crystal	symmetry	theory	static relative permittivity
orthorhombic SrAg6O4	Pnna	r2SCAN meta-GGA	13